crystal & case & method & remark & result \\
\hline
two-atom system of uncharged O and Tl in free space & lowest electronic state found, spin-unrestricted & scalar-relativistic r²SCAN & - & S² expectation value at an internuclear distance of 0.5 Å 0.76; S² expectation value at an internuclear distance of 0.6 Å 0.76; S² expectation value at an internuclear distance of 0.7 Å 0.76; S² expectation value at an internuclear distance of 0.8 Å 0.75; S² expectation value at an internuclear distance of 0.9 Å 0.75; S² expectation value at an internuclear distance of 1 Å 0.75 \\
pristine monoclinic ZrO₂(-111) slab after adding 10.5 HBr per nm² as adsorbate & reaction HBr(g) → HBr(surface, split or whole), 1.33 nm² cell & RPA@PBEsol//r²SCAN+rVV10 & not checked against measurements; a rebuilt layer, which a real surface needn't reach & coverage-averaged reaction energy, 0 → this coverage -0.79 eV \\